DFT results

| formula | system | theory | remark | result |
|---|---|---|---|---|
| SiHCl3(ads) on Si-terminated t-MoSi2(112) (O precoverage = 12.1 nm⁻²) | 1.24 nm² surface supercell | rev-vdW-DF2 | the surface itself rearranges; the layer has a lower arrangement that the search missed; may include a further rebuilding of the surface | minimum adsorbate–surface Cl–Si distance 2.69 Å; r_max(Cl–Si), adsorbate-internal bonds 2.10 Å; Si–H bond length in the adsorbate 1.47 Å |
| MoCl5 adsorbed on bare Si(100), with buckled dimers (p(2×2)) | coverage 0.85 per nm², intact | r2SCAN+rVV10 | at best metastable, as a reacted form is lower in r2SCAN+rVV10 | shortest Cl-Si bond length between adsorbate and surface 2.22 Å; largest Δd(Mo-Cl) on adsorption 0.266 Å |